Calculated properties

- Li$_6$CdCl$_8$ (Fm$\bar{3}$m): DFT (PBE) volume per atom 19.1 Å³ per atom
- CdHgZnSe$_3$ (Imm2), in the CdHgZnS$_3$ lattice: DFT-LDA nearest-neighbor distance averaged over all atoms 2.410 Å, mean distance d$_{avg}$ of the 4 nearest atoms from the Se site 2.443 Å
- Y3In2N5 (R-3m): MACE-MPA-0 (machine-learned potential) bulk modulus 146 GPa
- nickel carbonate (R$\bar{3}$c), -1% [11$\bar{2}$0] uniaxial strain: PET-OMat-S (machine-learned potential) energy relative to the unstrained structure 0.699 meV atom⁻¹, uniaxial tensile stress (negative in compression) -2.357 GPa